Simulation summary

With r2SCAN+rVV10, we obtain for regular Si-O bond near the a-La2O3/a-SiO2 interface (2.7 Å into the amorphous SiO2 from interface 1, total charge 0, reaction: among the atoms of Si-O + HF, a step that breaks La-F, La-O, La-O, La-O, La-F, O-Si and O-H and forms La-O, La-O, La-O, La-O, La-H, O-H and Si-F) (remark: one path at one site in one model; a more direct path may be much lower; may include a change elsewhere in the stack; the top is that of the reactants' approach, before the bond breaks; not checked against measurements) an energy of the transition state with respect to the neutral site plus free HF of -0.65 eV.